DFT results

diffusion Monte Carlo on cohesion (with LDA's fixed nodes) predicts that C1 Cs7 I6 N1 (R3, No. 146) has an E_coh (DMC) of 3.27 eV/atom.

diffusion Monte Carlo on cohesion (with LDA's fixed nodes) predicts that Ca5Te4Se (I4/m) has an E_coh (DMC) of 4.13 eV/atom.

diffusion Monte Carlo on cohesion (with LDA's fixed nodes) predicts that Be6C2O3 (R-3c) has an E_coh (DMC) of 4.90 eV/atom.

diffusion Monte Carlo on cohesion (with LDA's fixed nodes) predicts that As1 B4 P3 (P-43m, No. 215) has an E_coh (DMC) of 5.05 eV/atom.

diffusion Monte Carlo on cohesion (with LDA's fixed nodes) predicts that Ag1 Ga1 I2 Te1 (Cm, No. 8) has an E_coh (DMC) of 2.55 eV/atom.

diffusion Monte Carlo on cohesion (with LDA's fixed nodes) predicts that ordered BeTe0.6Se0.4 (I-4m2, No. 119) has an E_coh (DMC) of 3.61 eV/atom.

diffusion Monte Carlo on cohesion (with LDA's fixed nodes) predicts that As1 Cd1 Ga1 S1 (R3m, No. 160) has an E_coh (DMC) of 3.06 eV/atom.

diffusion Monte Carlo on cohesion (with LDA's fixed nodes) gives B1 MgO an E_coh (DMC) of 5.14 eV/atom. Experiment gives it a cohesive energy of 1000 kJ/mol, or 5.182 eV per atom (not a direct heat of vaporisation).